{"compound": "Al4LaNiSi2Y", "space_group": "I4mm, no. 107", "method": "a learned potential, on a structure that the potential relaxed and DFT didn't", "equilibrium volume V_0 from ML force field relaxation only (no DFT relaxation) [Å3/atom]": 18.60, "E_f (MLIP energy and geometry, not DFT-relaxed) [eV per atom]": -0.621, "MLIP energy above competing phases (MLIP-relaxed structure, no DFT relaxation) [meV/atom]": 36}
{"compound": "Cs8HgIn6Tl4", "space_group": "R-3, no. 148", "system": "spin-unpolarized", "method": "r²SCAN+rVV10", "D_calc [g/cm^3]": 5.40, "cohesive energy per atom [eV per atom]": 1.95}